compound, symmetry, system, functional, remark, result
wurtzite AlN, -, "substitutional B on the Al site complexed with substitutional B on the Al site, in its lowest form at each charge", r2SCAN, the pair may not be bound; its two charges lie on unlike sites or axes; not checked against measurements, transition level above valence band (+1/0) 0.80 eV; pressure coefficient of the transition level's height above the valence band (+1/0) -35 meV/GPa; pressure coefficient of the transition level's depth below the conduction band (+1/0) 77 meV/GPa
gas-phase dissociative ionization e⁻ + IrCp(CO)(N2) → Ir(CO)(N2) + Cp⁺ + 2 e⁻, -, -, r2SCAN-D4//ωB97X-D3(BJ), not checked against measurements, thermochemical threshold energy at 0 K 11.64 eV
anti-CdI2-type Ti2O, P-3m1, r2SCAN structure, PBEsol, -, ballistic conductance per area (across the (0001) plane) 0.598 ×10¹⁵ S/m²; ballistic conductance per area (across the (10-10) plane) 0.396 ×10¹⁵ S/m²; ballistic conductance per area (across the (11-20) plane) 0.385 ×10¹⁵ S/m²; ballistic conductance per area (across the (10-11) plane) 0.433 ×10¹⁵ S/m²
the gas-phase protolysis WF6 + (CH3)2NNH2 → W(CH3N(CH3)NH)F5 + HF, -, -, transition-state theory with Eckart tunneling on PW6B95-D3(BJ)//ωB97X-D3(BJ), the same calculation in ωB97M-V missed its lab check on rates, "log10 of the rate constant in cm³ molecule⁻¹ s⁻¹ (100 °C, high-pressure limit) -23.8; log10 of the rate constant in cm³ molecule⁻¹ s⁻¹ (200 °C, high-pressure limit) -22.1; log10 of the rate constant in cm³ molecule⁻¹ s⁻¹ (300 °C, high-pressure limit) -20.9; log10 of the rate constant in cm³ molecule⁻¹ s⁻¹ (400 °C, high-pressure limit) -20.0"